DFT results

Q: What does r2SCAN+rVV10 give for triethylaluminium adsorbed on a full inhibitor layer of butanethiol (bound by BuSH → C4H9S* + ½ H2; 6.1 per nm²), less one molecule per cell, on W (110), bare (1.48 nm² cell) (remark: the reference layer relaxed to a lower form)?
A: The shortest distance from the molecule's Al to an inhibitor's H is 2.45 Å, the height of the precursor's Al above the undisturbed layer's top heavy atom is 2.2 Å and the net Bader charge of the adsorbed molecule is 0.01 e.